Simulation summary

crystal  symmetry  functional  density of states at the Fermi energy [per eV per atom]
SrMgIn6  P4/mmm  r²SCAN  0.34